Simulation summary

r²SCAN run on a-InGaZnO (In:Ga:Zn = 1:3:2), O vacancy holding one H (charge -1; with two electrons trapped on metals) (remark: not checked against measurements; a learned potential made the glass; with the core hole its sign may differ; some sites may ionize in a larger cell; some sites aren't minima in HSE06; some sites include a lasting rearrangement of the glass; most sites are probably less stable than at charge +1) finished: 1σ of the initial-state O 1s ΔBE across 26 sites (mean over O within 4 Å of the defect, vs. the same atoms without the defect) = 0.10 eV
r²SCAN run on a-InGaZnO (In:Ga:Zn = 10:1:1), interstitial H (charge -1) (remark: not checked against measurements; a learned potential made the glass; with the core hole its sign may differ; some sites aren't minima in HSE06; some sites include a lasting rearrangement of the glass; most sites probably have a lower form) finished: 1σ of the initial-state O 1s ΔBE across 28 sites (mean over O within 4 Å of the defect, vs. the same atoms without the defect) = 0.10 eV